- 4H-silicon carbide, sulfur substitutional on carbon paired with a vanadium substitutional on silicon, 4H polytype, charge +2, spin 1/2, on the quasi-cubic site of C and the quasi-cubic site of Si, about Cs symmetry, nucleus: Si with 4 C at 1.86 to 1.90 Å, 3.23 Å from the atom with the most spin, mean of 2 alike: PBEsol on HSE06 geometries site spin magnetisation (Voronoi-cell integration) 0.005 electrons
- monoclinic zirconia, point defect Ru_Zr, charge -1, spin 1/2, about C1 symmetry, nucleus: Zr with 7 O at 2.05 to 2.29 Å, 3.33 Å from the atom with the most spin: r²SCAN on HSE06 geometries site spin magnetisation (Voronoi-cell integration) 0.001 electrons
- α-alumina, N_O-Si_Al complex, charge -1, spin 1/2, about C1 symmetry, nucleus: Si with 1 N at 1.68 Å and 2 O at 1.76 to 1.77 Å, part of the defect and with the most spin: DD-PBE0 on HSE06 geometries (remark: this charge is never the stable one) site spin magnetisation (Voronoi-cell integration) 0.536 electrons
- HfZrO4 (HZO) (Pc, monoclinic), W_Hf-V_O complex, polar orthorhombic phase, Hf and Zr in alternate (001) planes, charge +1, spin 1/2, on the O site with 2 Hf and 2 Zr at a mean 2.19 Å, about C1 symmetry, nucleus: Zr with 6 O at 2.06 to 2.23 Å, 3.41 Å from the atom with the most spin: r²SCAN on HSE06 geometries site spin magnetisation (Voronoi-cell integration) -0.018 electrons
- hexagonal lanthanum oxide (P-3m1, trigonal), Hf_La-N_O complex, charge +1, spin 1/2, on the O site with 6 La at a mean 2.73 Å, about C1 symmetry, nucleus: La with 6 O at 2.36 to 2.71 Å and 1 N at 2.75 Å, 2.75 Å from the atom with the most spin: PBEsol on HSE06 geometries (remark: this charge is never the stable one) site spin magnetisation (Voronoi-cell integration) -0.002 electrons
- diamond cubic silicon (Fd-3m, cubic), Al_Si-Te_Si complex, charge 0, spin 1/2, about C3v symmetry, nucleus: Si with 4 Si at 2.36 Å, 4.49 Å from the atom with the most spin, mean of 3 alike: DD-PBE0 on HSE06 geometries (remark: the cell is far too small for this state) site spin magnetisation (Voronoi-cell integration) 0.003 electrons
- diamond (carbon), Be_C-V_C complex, charge -2, spin 1, about C3v symmetry, nucleus: C with 4 C at 1.54 Å, 2.46 Å from the atom with the most spin, mean of 6 alike: r²SCAN on HSE06 geometries site spin magnetisation (Voronoi-cell integration) 0.028 electrons
- zinc-blende gallium arsenide, point defect Os_Ga, charge 0, spin 1/2, about C3v symmetry, nucleus: As with 4 Ga at 2.45 Å, 6.12 Å from the atom with the most spin, mean of 3 alike: DFT-HSE06 (remark: sensitive to the k-mesh) site spin magnetisation (Voronoi-cell integration) 0.009 electrons, l = 0 projected spin population in the atom's PAW sphere 0.002 electrons, site-projected net spin of p character (PAW sphere) 0.003 electrons
- zinc-blende gallium phosphide (F-43m, cubic), Zn_Ga-Zn_Ga complex, charge -1, spin 1/2, about C2v symmetry, nucleus: P with 4 Ga at 2.35 to 2.37 Å, 3.84 Å from the atom with the most spin, mean of 4 alike: PBEsol on HSE06 geometries (remark: probably depends on the cell's size) site spin magnetisation (Voronoi-cell integration) 0.016 electrons
- monoclinic HfO2 (P21/c), Sr on Hf's site next to W on Hf's site, charge -2, spin 1, about C1 symmetry, nucleus: Hf with 7 O at 2.06 to 2.26 Å, 3.4 Å from the atom with the most spin: DFT-HSE06 site spin magnetisation (Voronoi-cell integration) 0.004 electrons, integrated d spin density inside the atomic PAW sphere 0.003 electrons
- rutile tin dioxide, Ga_Sn-Nb_Sn complex, charge +1, spin 1/2, about Cs symmetry, nucleus: Sn with 6 O at 2.05 to 2.09 Å, 4.72 Å from the atom with the most spin, mean of 2 alike: PBEsol on HSE06 geometries site spin magnetisation (Voronoi-cell integration) -0.001 electrons
- zircon-type hafnium silicate, point defect Cu_Hf, charge +1, spin 2, about C1 symmetry, nucleus: Si with 4 O at 1.60 to 1.71 Å, 4.11 Å from the atom with the most spin: DFT-HSE06 (remark: a lower, rearranged state exists) site spin magnetisation (Voronoi-cell integration) -0.008 electrons, l = 0 projected spin population in the atom's PAW sphere -0.003 electrons, site-projected net spin of p character (PAW sphere) -0.009 electrons
- cubic Y2O3 (Ia-3), Zn on Y's site, charge 0, spin 1/2, on the Y site with 6 O at a mean 2.28 Å, about C1 symmetry, nucleus: Y with 6 O at 2.25 to 2.29 Å, 2.26 Å from the atom with the most spin: DD-PBE0 on HSE06 geometries (remark: a lower, rearranged state exists) site spin magnetisation (Voronoi-cell integration) -0.012 electrons
- w-aluminum nitride, C_N-C_N complex, charge +3, spin 1/2, about Cs symmetry, nucleus: Al with 3 N at 1.81 to 2.19 Å, 2 C at 1.93 to 2.24 Å and 2 Al at 2.61 Å, 2.24 Å from the atom with the most spin: r²SCAN on HSE06 geometries site spin magnetisation (Voronoi-cell integration) 0.103 electrons
- β-gallium oxide (C2/m, monoclinic), Mg_Ga-Si_Ga complex, charge +1, spin 1/2, on the Ga site with 4 O at a mean 1.84 Å and the Ga site with 6 O at a mean 2.00 Å, about C1 symmetry, nucleus: Ga with 4 O at 1.83 to 1.87 Å, 4.36 Å from the atom with the most spin: PBEsol on HSE06 geometries site spin magnetisation (Voronoi-cell integration) 0.001 electrons